| Compound | Space group | Case | Functional | Average nearest-neighbour interatomic distance [angstrom] | z_max − z_min of the slab's atomic positions [angstrom] | Minimum interatomic distance [angstrom] |
|---|---|---|---|---|---|---|
| CaPd4Ge2 | P42/mnm | (001) surface, 7.7 Å film | r2SCAN | 2.552 | 5.833 | 2.440 |
| tetragonal Br2Cl4Cs2Ge | I4/mmm, tetragonal | (101) face, film thickness 11.9 Å | HSE06 | 2.652 | 9.195 | 2.298 |
| BaMg2 | P63/mmc | (10-10) surface, 5.7 Å film | r2SCAN | 3.278 | 4.098 | 2.984 |
| orthorhombic Ga3Sr2 | Fdd2, orthorhombic | (100) face, film thickness 10.4 Å | r2SCAN | 2.794 | 9.905 | 2.482 |